intermetallic MnCo3 in P6_3/mmc | PBEsol (remark: doubtful: the run may have ended in a false, metastable or unconverged electronic or spin state) | formation enthalpy 0.07 eV atom⁻¹
GeHf2O8Si in Pmmm | PBE | electron effective mass m* 0.31 m0
Cd5Se3Te2 in Imm2, +2.25% shear strain between [100] and [001] | PBE | mean nearest-neighbor separation 2.718 Å | shortest Se–neighbor distance in the first coordination shell 2.682 Å | distance from selenium to the furthest atom in its first coordination sphere 2.721 Å
LuIn2GaO6 (lutetium indium gallium oxide) in R3 | PBE (remark: doubtful) | formation enthalpy -2.05 eV atom⁻¹